Ag2Ga2Te3S (C2) / r²SCAN + SOC (remark: The undoped crystal's own electrons and holes change the coefficient by 10 μV/K or more up to 10¹⁸ per cm³ at 900 K, and the second set's often at heavier doping and lower temperature too. Those values hang on the gap, and on giving electrons and holes the same relaxation time. r2SCAN usually makes a gap too narrow. HSE06 gives these bands a gap of 1.32 eV) / undoped carriers of each sign (600 K) 2.6e+15 per cm³ / undoped carriers of each sign (900 K) 1e+17 per cm³
GaInS2 (I4/mcm) / HSE06 + SOC / undoped carriers of each sign (300 K) 4.2e+18 per cm³ / undoped carriers of each sign (600 K) 1.3e+19 per cm³ / undoped carriers of each sign (900 K) 2.8e+19 per cm³
GeSb4S7 (P21/m) / HSE06 + SOC / undoped carriers of each sign (900 K) 6.1e+15 per cm³
CdHg2SSe2 (Cmc21) / r²SCAN + SOC (remark: The undoped crystal's own electrons and holes change the coefficient by 10 μV/K or more up to 10¹⁹ per cm³ at 300 K, up to 10¹⁹ at 600 K and up to 10²⁰ at 900 K, and the second set's often at heavier doping and lower temperature too. Those values, of which some even have their sign reversed, hang on the gap, and on giving electrons and holes the same relaxation time. r2SCAN usually makes a gap too narrow. HSE06 gives these bands a gap of 0.54 eV) / undoped carriers of each sign (300 K) 2.2e+17 per cm³ / undoped carriers of each sign (600 K) 1.8e+18 per cm³ / undoped carriers of each sign (900 K) 5.5e+18 per cm³